Simulation summary

[binary-encounter-Bethe (BEB) theory on G0W0 levels//ωB97X-D3(BJ)] gaseous WCl5(py), name: pentachloro(pyridine)tungsten (remark: not checked against measurements): total electron-impact ionization cross section at 10 eV = 0.167 Å², total electron-impact ionization cross section at 12 eV = 1.47 Å², total electron-impact ionization cross section at 15 eV = 6.08 Å², total electron-impact ionization cross section at 20 eV = 14.5 Å², total electron-impact ionization cross section at 30 eV = 25.8 Å², total electron-impact ionization cross section at 50 eV = 34.5 Å²
[binary-encounter-Bethe (BEB) theory on G0W0 levels//ωB97X-D3(BJ)] gaseous SeCl2, name: selenium dichloride (remark: not checked against measurements): total electron-impact ionization cross section at 10 eV = 0.121 Å², total electron-impact ionization cross section at 12 eV = 0.515 Å², total electron-impact ionization cross section at 15 eV = 1.96 Å², total electron-impact ionization cross section at 20 eV = 4.75 Å², total electron-impact ionization cross section at 30 eV = 8.25 Å², total electron-impact ionization cross section at 50 eV = 10.8 Å²
[binary-encounter-Bethe (BEB) theory on G0W0 levels//ωB97X-D3(BJ)] gaseous AsMe2(OiPr), name: isopropoxydimethylarsine (remark: not checked against measurements): total electron-impact ionization cross section at 10 eV = 0.232 Å², total electron-impact ionization cross section at 12 eV = 0.931 Å², total electron-impact ionization cross section at 15 eV = 2.93 Å², total electron-impact ionization cross section at 20 eV = 7.76 Å², total electron-impact ionization cross section at 30 eV = 14.7 Å², total electron-impact ionization cross section at 50 eV = 20.1 Å²
[binary-encounter-Bethe (BEB) theory on G0W0 levels//ωB97X-D3(BJ)] gaseous AsMe2(SMe), name: (methanethiolato)dimethylarsine (remark: not checked against measurements): total electron-impact ionization cross section at 10 eV = 0.536 Å², total electron-impact ionization cross section at 12 eV = 1.64 Å², total electron-impact ionization cross section at 15 eV = 3.84 Å², total electron-impact ionization cross section at 20 eV = 8.23 Å², total electron-impact ionization cross section at 30 eV = 14.0 Å², total electron-impact ionization cross section at 50 eV = 18.0 Å²